## MgGa$_2$Te$_4$ in Aem2, #39
revTPSS results
mean atomic volume: 32.2 A^3/atom